Simulation summary

CaCN<sub>2</sub> (space group Pnnm, No. 58) by r2SCAN => crystallographic density D<sub>x</sub> 2.41 g/cm3, cohesive energy per atom 5.82 eV/atom [experiment: CaCN2 (trigonal, R-3m): density 2.29 g/cm³ (293 K)]